Computed values

When orthorhombic Mg<sub>2</sub>RuRhAs<sub>2</sub> (magnesium ruthenium rhodium arsenide) (No. 72) is calculated with r2SCAN meta-GGA, the average Bader volume per Mg atom is 6.2 Å^3, the average Bader volume per Ru atom is 18.2 Å^3, the average Bader volume per Rh atom is 19.1 Å^3 and the average Bader volume per As atom is 25.9 Å^3.